According to r2SCAN+rVV10 with HSE06 band edges, Pnma SrGd2O4(001) on P42/nmc HfO2(100) (remark: 4f levels left out) has a valence-band edge of SrGd2O4 above that of HfO2 of 1.23 eV and a conduction-band edge of SrGd2O4 above that of HfO2 of 0.0165 eV.
According to r2SCAN with HSE06 band edges, AuBa on amorphous Al2O3 (remark: a learned potential made the glass; doubtful) has a hole barrier height of 5.11 eV.
According to r2SCAN+rVV10, V (110)/La2SiO5 (−101) (X1 oxyorthosilicate structure) (remark: this method failed a lab check: a work of adhesion's change between two substrates) has an interface separation energy of 1.69 J/m2, a min(W_sep, 2γ_metal) of 1.69 J/m2 and an angle of contact of 115 °.
At the r2SCAN+rVV10 with HSE06 band edges level, the cubic LiBr (110)/tetragonal CuInS2 (110) heterojunction shows a valence-band edge of LiBr above that of CuInS2 of -2.19 eV and a conduction-band edge of LiBr above that of CuInS2 of 2.76 eV.
At the r2SCAN+rVV10 with HSE06 band edges level, the tetragonal LaOF (101)/SnSe (100) [Pnma] heterojunction shows a valence-band edge of LaOF above that of SnSe of -2.90 eV and a conduction-band edge of LaOF above that of SnSe of 2.51 eV.
According to r2SCAN+rVV10, rhombohedral ZrCl2 (0001) with a 1T-PdTe2 (0001) overlayer, coincidence cell 2 has a shortest interatomic distance across the interface of 3.56 Å and an interface dipole of 0.735 eV.
At the r2SCAN+rVV10 with HSE06 band edges level, Fm-3m InTe(111) on R-3c InF3(01-12) (remark: this method failed a lab check: a barrier's change between two metals on one substrate) shows an electron barrier height of 0.716 eV and a hole barrier height of 5.72 eV.
According to a learned potential, on a structure that the potential relaxed and DFT didn't, Hg3Ti3B4 (P-3m1, no. 164) has an equilibrium volume V0 from ML force field relaxation only (no DFT relaxation) of 12.87 Å³ per atom, a ΔEf with both energy and relaxation from an ML potential instead of DFT of -0.660 eV/atom and a MLP-predicted formation energy with respect to competing phases for a structure relaxed by the MLP only, without DFT of 9 meV/atom.